Crystal	Symmetry	Functional	Bulk modulus [GPa]
iron cobalt germanide (Fe$_{12}$CoGe$_3$)	Pm$\bar{3}$m	r²SCAN	160
Cs2Cd3Te4	Ibam	GGA-PBEsol	18
zirconium aluminum silicide (Zr$_{16}$AlSi$_7$)	I422	r²SCAN	127
lithium samarium tungstate (LiSmW2O8)	P-1	r²SCAN	89